First-principles data

[r2SCAN + SOC] discandium trisulfide (C2/c): intrinsic electrical conductivity in the most conductive direction divided by the relaxation time at 600 K = 1.6e-05 ×10¹⁸ per Ω m s, smallest principal value of intrinsic σ/τ at 600 K = 8e-06 ×10¹⁸ per Ω m s
[r2SCAN] AuIr2Zr2 (P4/mbm), 197Au Mössbauer effect: Au Mössbauer ΔEQ = 2.98 mm/s, Vzz(Au) = 28.1 ×10²¹ V/m², asymmetry parameter of the electric field gradient at Au = 0.00
[r2SCAN with HSE06 band edges] double perovskite lanthanum magnesium titanate, Mn_{Mg} (remark: further charges may be stable): crossing-point barrier for nonradiative multiphonon hole capture by the center in charge state +1 = 0.58 eV
[r2SCAN+rVV10 shifted to the HSE06 gap] I6PaPd (C2/m): refractive index n (λ = 589 nm) = 1.93
[r2SCAN + SOC] FeRu4Ga3 (I4/mmm): magnetocrystalline anisotropy energy per unit volume = 0.029 MJ/m³, magnetic anisotropy energy (MAE) = 0.019 meV per magnetic atom
[r2SCAN + SOC] SrZnSb2 (Pnma) (remark: The undoped crystal's own electrons and holes change the coefficient by 10 μV/K or more up to 10²⁰ per cm³ at 300 K, up to 10²⁰ at 600 K and up to 10²¹ at 900 K, and the second set's often at heavier doping and lower temperature too. Those values, of which some even have their sign reversed, hang on the overlap, and on giving electrons and holes the same relaxation time. r2SCAN can close a real gap): intrinsic thermopower at 300 K with a scattering rate proportional to the density of states = -4 μV K⁻¹
[HSE06] BiCeNa2Se4 (P2/m): calculated minimum direct band gap = 2.47 eV
[vdW-DF-cx] AuLaSb2 (P4/nmm): C11 = 120 GPa, C12 = 53.6 GPa, C13 = 58.5 GPa, C33 = 90.8 GPa, C66 = 47.5 GPa